When ThHfFe<sub>2</sub>H<sub>6</sub> (R-3m) is calculated with r2SCAN shifted to the HSE06 gap, the ordinary-ray index of refraction at a wavelength of 589 nm is 4.77 and the real part of the refractive index for E ∥ c at 589 nm is 4.83.

We ran r2SCAN+rVV10 on YZrSb (P4/nmm) and found that its plasma energy is 3.30 eV, its RMS Fermi velocity is 3.92 ×10⁵ m/s, its resistivity–mean free path product (ρλ) is 19.9 ×10⁻¹⁶ Ω m², its ħω_p,min is 2.07 eV, its maximum plasma energy ħω_p is 3.77 eV and its resistivity scaling figure of merit ρλ for the best axis is 15.7 ×10⁻¹⁶ Ω m².

We ran r2SCAN on WCoNi<sub>2</sub> (I-4m2) and found that its average Bader volume per W atom is 13.6 Å³, its average Bader volume per Co atom is 10.9 Å³ and its average Bader volume per Ni atom is 10.9 Å³.

When YHBr<sub>3</sub> (P2/c) is calculated with HSE06, the calculated band-gap energy is 5.11 eV.